Computed values

According to PBEsol, ordered Mg<sub>0.25</sub>Cd<sub>0.25</sub>Zn<sub>0.5</sub>S (P3m1, #156) (+1.5% strain applied along the [0001] axis) has a cell length a of 3.895 Å, a c-axis length of 13.08 Å, a volumetric mass density of 3.823 g cm⁻³, an average nearest-neighbor distance ⟨d<sub>NN</sub>⟩ of 2.368 Å, a d<sub>min</sub>(S–first shell) of 2.325 Å and a maximum first-shell bond length around sulfur of 2.523 Å.
At the LDA level, ScGe<sub>2</sub>SbTe<sub>5</sub> (P3m1, #156) (remark: doubtful: it includes the strain energy of another functional's geometry) shows a formation energy per atom of -0.4 eV/atom.
At the SevenNet-0+D3(BJ) (machine-learned potential) level, GaAlS<sub>3</sub> (Cm, #8) shows a lowest q = 0 optical phonon frequency ν<sub>opt</sub> (minus sign if imaginary) of 72.96 cm⁻¹.
According to PBE, In2AlP2Sb (I-4m2) (+0.75% biaxial strain in the (001) plane) has a lowest q = 0 optical phonon frequency ν<sub>opt</sub> (minus sign if imaginary) of 42.48 cm⁻¹.